Simulation summary

Calculations on Co diffusion along the coherent interface of Cu(111) with two sheets of h-BN (matched at 1:1 surface cells, rotated by 0°, BN strained by 0.7% and 0.7%) with rev-vdW-DF2 (remark: the same calculation in r2SCAN missed its lab check; an idealized interface) yield a vacancy-mediated migration barrier of substitutional Co on Cu sites along [$\bar{1}$01], as an Co–vacancy pair of 0.89 eV, a vacancy-mediated migration barrier of substitutional Co on Cu sites along [1$\bar{2}$1], as an Co–vacancy pair of 0.89 eV, a barrier to cobalt migration by an interstitial or interstitialcy mechanism along [$\bar{1}$01] of 0.45 eV and a barrier to cobalt migration by an interstitial or interstitialcy mechanism along [1$\bar{2}$1] of 0.45 eV.